Calculated properties

InGaZnO₄ with an amorphous structure, O atom (bonded to 2 In and 2 Zn at 2.01 to 2.14 Å), defect-free, quenched sample 5; r2SCAN (remark: such values missed their lab check; a learned potential made the glass); oxygen-17 quadrupolar coupling C_Q -3.28 MHz; quadrupolar asymmetry parameter η_Q 0.78